{"formula": "BiSc3Se2Te3S", "case": "two-dimensional structure", "xc": "MACE-MPA-0 (machine-learned potential)", "mixing energy relative to isostructural BiSc3Se2Te4 and BiSc3Se2S4 sheets [meV/atom]": -11.71}
{"formula": "BiSc3Se2Te2S2", "case": "two-dimensional structure", "xc": "revTPSS", "remark": "doubtful: it includes the strain energy of another functional's geometry", "mixing energy relative to isostructural BiSc3Se2Te4 and BiSc3Se2S4 sheets [meV/atom]": 14.71}